First-principles data

harmonic transition-state theory on RPBE//rev-vdW-DF2 gives the reaction Ru(acac)2(CO)2* → Ru(acac)2(CO)* + CO* on Ru(0001) precovered with 4.4 C2H5 per nm² (1.59 nm² cell, acac: acetylacetonate) (remark: the layer rearranges into a higher form than its reference, and a lower one may exist; the search may have missed a lower arrangement of the layer; any barrier to entering the layer is left out; may be too fast, as any rise to the separated fragments isn't counted) a log₁₀ of the reaction probability per gas-surface collision at 300 °C, without blocking by the layer of -43.4.